Simulation summary

| Compound | Space group | Case | Theory | Remark | Result | expt. |
|---|---|---|---|---|---|---|
| AlGa2Mn3 | P2/m | - | MACE-MPA-0 (machine-learned potential) | doubtful: it relaxed to a cell whose proportions differ from the given one's by over 8% | average volume per atom 13.6 Å^3/atom | - |
| TiSe | P-6m2 | (11-20) surface, 6.7 Å film | DFT (PBEsol) | doubtful: the gap is so narrow that the bands may be crossed or inverted | calculated smallest direct gap 0.235 eV | - |
| Zn2TiO4 | P4322 | - | r2SCAN meta-GGA | - | enthalpy of formation -2.36 eV/atom | formation enthalpy = -2.4427 eV/atom (tetragonal, 298 K) |
| Al3ZnLa3Si2 | P-62m | (10-10) slab, 18.7 Å film | HSE06 hybrid DFT | - | workfunction 2.41 eV | - |
| Y3Au2Ga | P4/mmm | - | HSE06 hybrid DFT | - | density of electronic states g(E) within roughly 0.4 eV on either side of the Fermi level 0.441 states/eV per atom; G_VRH 38.26 GPa; modulus of elasticity (Hill average) 98.96 GPa; C11 121.0 GPa; C12 56.00 GPa; C13 60.28 GPa | - |
| Sr2LaNbN4 | Pmn21 | neutral N vacancy (site 2 of 3), 32-atom cell | DFT (PBEsol) | doubtful: the moment doesn't fit the electron count, so bands are partly filled on this k-mesh | net magnetic moment of the simulation cell (spin only) 0.851 μB; max. atomic spin moment ms 0.049 μB | - |
| Y8Te | P-62m | neutral missing Y atom (v_Y) (13-fold site), 27-atom cell | HSE06 hybrid DFT | - | density of electronic states g(E) within roughly 0.4 eV on either side of the Fermi level 0.897 states/eV per atom | - |
| Sn2Pd8Pt | Immm | (001) slab, 11.8 Å film | r2SCAN+SOC | - | workfunction 4.82 eV | - |
| Al3Ga2Sc3N8 | P3m1 | In on the Ga site (In_Ga) (site 2 of 2), 1 in 6 | r2SCAN+rVV10 | - | calculated largest energy gap near the Fermi level 2.779 eV; calculated electronic gap between occupied and empty levels 2.779 eV | - |
| Hf2Ti2N | Cmmm | - | optB86b-vdW | - | density of electronic states g(E) within roughly 0.4 eV on either side of the Fermi level 0.900 states/eV per atom | - |
| CoTa5 | C2/m | (100) slab, 4.8 Å film | HSE12s | - | calculated band-gap energy 0.00 eV | - |
| Ni4PtFe2 | Cm | - | PET-OMat-S (machine-learned potential) | - | incompressibility 147 GPa | - |